Relaxed structures from a DFT study of the reaction Si2Cl6* → 2 SiCl3* on Ni-terminated δ-Ni2Si(100) (axes b < a < c) precovered with 3.8 CO per nm²

They can include metastable forms and reference structures, such as a clean host or a free molecule. Learned potentials proposed many of the starting structures, and made any amorphous part.

A slab (C4Ni48O4Si24), relaxed in rev-vdW-DF2 with the first 32 atoms held:
80
Lattice="10.2355 0 0 -0.551 10.2207 0 0 0 25" pbc="T T F"
Ni 0.311 1.679 6
Ni 7.85 4.234 6
Ni 5.154 6.789 6
Ni 2.457 9.344 6
Ni 4.737 0.949 6.646
Ni 2.041 3.504 6.646
Ni 9.58 6.059 6.646
Ni 6.883 8.614 6.646
Si 9.008 0.055 6.872
Si 6.311 2.61 6.872
Si 3.615 5.165 6.872
Si 0.918 7.72 6.872
Si 2.542 1.332 7.232
Si -0.155 3.887 7.232
Si 7.384 6.443 7.232
Si 4.687 8.998 7.232
Ni 8.507 2.226 7.459
Ni 5.81 4.782 7.459
Ni 3.114 7.337 7.459
Ni 0.417 9.892 7.459
Ni 6.777 0.401 8.104
Ni 4.081 2.956 8.104
Ni 1.384 5.511 8.104
Ni 8.923 8.067 8.104
Ni 0.762 2.154 8.508
Ni 8.3 4.709 8.508
Ni 5.604 7.264 8.508
Ni 2.907 9.819 8.508
Ni 9.268 0.329 9.154
Ni 6.571 2.884 9.154
Ni 3.874 5.439 9.154
Ni 1.178 7.994 9.154
Si 4.999 1.224 9.339
Si 2.307 3.777 9.324
Si 9.841 6.335 9.317
Si 7.141 8.895 9.325
Si 8.751 2.495 9.729
Si 6.066 5.04 9.728
Si 3.345 7.573 9.797
Si 0.64 10.136 9.797
Ni 2.787 1.591 9.921
Ni 0.08 4.133 9.912
Ni 7.617 6.69 9.912
Ni 4.933 9.257 9.921
Ni 7.281 0.932 10.596
Ni 4.583 3.488 10.596
Ni 1.77 5.931 10.568
Ni 9.321 8.475 10.568
Ni 2.492 9.382 11.032
Ni 0.237 1.7 11.07
Ni 7.783 4.164 11.09
Ni 5.179 6.717 11.07
Ni 1.997 3.454 11.538
Ni 9.519 5.994 11.528
Ni 6.835 8.568 11.539
Ni 4.705 0.914 11.562
Si 3.544 5.084 12.133
Si 8.38 10.2 12.137
Si 2.5 1.299 12.245
Si 6.235 2.529 12.15
Si -0.193 3.85 12.215
Si 7.349 6.402 12.216
Ni 3.067 7.305 12.213
Si 0.821 7.617 12.187
Si 4.657 8.955 12.245
Ni 0.388 9.843 12.212
Ni 8.483 2.203 12.638
Ni 5.788 4.757 12.639
Ni 6.712 0.334 12.891
Ni 4.018 2.887 12.891
Ni 1.35 5.453 12.959
Ni 8.866 8.028 12.96
C 8.546 2.296 14.401
C 5.858 4.838 14.402
C 1.274 5.44 14.726
C 8.851 7.946 14.726
O 8.584 2.37 15.549
O 5.911 4.894 15.55
O 1.22 5.439 15.874
O 8.845 7.889 15.874
